Simulation summary

DFT (PBEsol) gives Zn4Si (Cmmm, #65) an atomic volume of 15.6 Å3/atom.